DFT results

the reaction Al(CH3CH(CH2)CH3)(EtCp)* → Al(CH3CH(CH2)CH3)* + (EtCp)* on Al/Co-terminated CoAl(110) was studied in RPBE//rev-vdW-DF2 (remark: the program warned about an electronic state), where its activation energy from the adsorbed reactant equals 0.15 eV.
Within ωB97X-D3(BJ), gaseous Mo(OSiF(OSiH3)2)(OH)Cl4 is found to have an electric dipole moment of 0.64 D.
Al0.83Sc0.17N (wurtzite), Gd content 16.7% of cation sites (stress-free, one quasi-random Al32Sc8Gd8N48 cell, single domain) was studied in r2SCAN+rVV10 (remark: this method missed its lab check), where its piezo coefficient d33 equals 15.7 pm/V, its piezo coefficient d31 equals -6.4 pm/V, its piezo coefficient d15 equals -4.3 pm/V and its effective d33,f of a film clamped by its substrate, along c equals 8.91 pm/V.
Ti–O bond cleavage in TiF3-OTi(OH)3 (a cluster model of TiO2) by OH⁻ in aqueous solution (3 further explicit waters, etchant at 1 mol/L, hydrolysis) was studied in ωB97M-V/C-PCM//B3LYP-D4 (remark: this method missed its lab check; includes the metal's uptake of water; the metal may hold too few waters; forms with a further bridge, which can be much lower, were left out), where its free energy of the pre-reaction complex with respect to the isolated reactants at 25 °C equals -98.3 kJ mol⁻¹, its Gibbs energy of activation Δ‡G from separated reactants (titanium–oxygen bond cleavage, T = 25 °C) equals -60.0 kJ mol⁻¹ and its G(product complex) − G(separated reactants) at 25 °C equals -86.8 kJ mol⁻¹.
B on Al's site next to interstitial H in wurtzite AlN (P63mc) (charge -1, Cs symmetry, local vibrational mode: the 3rd highest of 5, a bend or wag of H across its bond to B) was studied in r²SCAN, where its change in harmonic wavenumber upon deuteration at the defect's H site equals -401.3 1/cm, its harmonic isotopic frequency ratio ω_H/ωD (D substituted for the H atom of the defect) equals 1.375 and its change in harmonic vibrational frequency upon ¹⁵N labeling of one ¹⁴N located 1.64 Å from the B of the defect equals -1.1 1/cm.
CH3C(CH3)N(ads) → CH3C(CH2)N(ads) + H(ads) on Si-terminated CoSi2(111) was studied in r2SCAN+rVV10//rev-vdW-DF2 (remark: the same calculation in rev-vdW-DF2 missed its lab check), where its activation energy from the adsorbed reactant equals 1.44 eV.
Within r²SCAN, interstitial C in Ti2N (P42/mnm) (most stable site, C takes a site of N and pushes that atom out, C next to 6 Ti, host N displaced off the lattice sites, C taken from CH4 with release of H2) (remark: not checked against measurements; the lowest interstitial has a host atom off its site, which may take a high barrier to reach; in the undisturbed crystal it would dissolve less, bind to vacancies much more strongly and perhaps move faster) is found to have an E_sol (no ZPE) of 0.77 eV and a heat of solution with zero-point correction of 0.21 eV.
Within RPBE-D3//r2SCAN+rVV10, MeSH adsorbed on bare α-MoO3(010) (coverage 0.77 per nm², intact) (remark: not checked against measurements; the gap nearly closes, so it's sensitive to the cell and method) is found to have an Ead (negative values indicate attraction to the surface) of -0.30 eV.
Within r2SCAN+rVV10, wz-AlN:Ca,Si with 16.7% Ca and 16.7% Si as percentages of all cation sites ((0001) film at -3% biaxial strain, one quasi-random Al32Ca8Si8N48 cell) is found to have a V per cation of 21.34 Å3, a c/a ratio of 1.679, a u_avg (wurtzite internal parameter) of 0.3745 and an average biaxial film stress σf (compressive negative) of -12.4 GPa.
an O2 molecule at an interstitial site in amorphous InGaZnO with an In:Ga:Zn ratio of 3:1:2 (mean over sites beside voids) was studied in DD-PBE0 (remark: a learned potential made the glass; not checked against measurements, and a related check on crystals missed), where its effective Hubbard correlation energy U of the defect equals 0.21 eV.
Si-doped wurtzite Al0.75Sc0.25N with Si on 6.25% of cation sites and charge-compensating vacancies on 2.08% of cation sites ((0001) film at +1% biaxial strain, one quasi-random Al32Sc12Si3N48 cell) was studied in PBEsol (remark: not checked against measurements), where its a-axis length equals 3.251 angstrom and its lattice parameter c equals 4.930 angstrom.
The reaction Hf(NMe2)4 → C8H23HfN4* + H* (by C-H scission; Hf(NMe2)4 = tetrakis(dimethylamido)hafnium) at a full inhibitor layer of butylphosphonic acid (bound by BuPO3H2 → PC4H10O3* + ½ H2; 5.4 per nm²) on bare (111) face of copper (1.48 nm² cell, gas at 10 Pa) was studied in transition-state theory on optB88-vdW//r2SCAN+rVV10 (remark: not checked against measurements; a surface atom is drawn up, over an unknown barrier; from a constrained structure, not a true saddle; the final products' energy is unknown; with estimated vibrations), where its log10 of the site-normalized net reaction rate in s⁻¹ at 150 °C, with competing channels neglected equals -37.9, its log10 of the site-normalized net reaction rate in s⁻¹ at 250 °C, with competing channels neglected equals -31.7 and its log10 of the site-normalized net reaction rate in s⁻¹ at 350 °C, with competing channels neglected equals -27.4.
Be-doped wurtzite Al0.67Sc0.33N with 6.25% cation substitution and compensating N vacancies on 2.08% of N sites (stress-free, one quasi-random Al29Sc16Be3N47 cell, uniform polarization reversal through the layered hexagonal structure) was studied in r2SCAN+rVV10 (remark: this method missed its lab check; real films switch at far lower fields), where its intrinsic switching field from the maximum slope of the energy path, forward equals 13.6 MV/cm and its Ec (intrinsic, max. path slope, backward) equals 11.6 MV/cm.
Within ωB97M-V/SMD//B3LYP-D4, the second saddle point along the reaction path for Ge–O bond rupture by HCl in water-solvated Ge(OH)3-OGe(OH)3 (cluster model for GeO2) (3 further explicit waters, etchant at 1 mol/L, its parts already together, associative path; at this point: H transfer) is found to have a Wiberg bond index of the Ge–O bond to the leaving group of 0.48, an IAO charge on the central Ge atom of 1.62 e and an intrinsic atomic orbital (IAO) charge of the departing oxygen of -0.85 e.
Within DD-r2SCAN, As on Hf's site in monoclinic HfO2 (P21/c) (net spin 0 μB at charge +1 and 1 μB at charge 0) (remark: one charge is never the lowest (negative U); such barriers missed their lab check, and real ones can be far lower) is found to have a nonradiative electron capture barrier in the Marcus approximation, charge state +1 before capture of 0.13 eV.
Within DD-r2SCAN, the (H_i–H_i) defect complex in zircon-type ZrSiO4 (in its lowest form at each charge) (remark: the pair may not be bound; not checked against measurements) is found to have a lowest principal value of the elastic dipole tensor for q = +2, EF = E_VBM (positive = expansive) of 4.1 eV, a middle eigenvalue of the elastic dipole tensor, charge state +2, EF at the valence band maximum (positive for lattice expansion) of 6.5 eV and a largest principal value of the elastic dipole tensor in charge state +2 with the Fermi level at the VBM (positive for lattice expansion) of 7.3 eV.